Formula, Space group, System, Method, CBM depth below vacuum [eV]
rock-salt CsCl(0 0 1), Fm-3m, 3.5 Å film, DFT (PBE), 1.23